Q: What does rev-vdW-DF2 give for the reaction SiHCl3* → SiHCl2* + Cl* on Ru/Si-terminated CsCl-type RuSi(110) precovered with 6.2 CO per nm² (0.97 nm² cell) (remark: DFT didn't follow the whole path)?
A: The Cl-Si distance in the transition state (breaking bond) is 2.23 Å, the magnitude of the transition state's imaginary frequency (rigid slab) is 69 cm-1, the net Bader charge on the adsorbate in the transition state is -0.19 e and the zero-point correction to the forward barrier is -0.02 eV.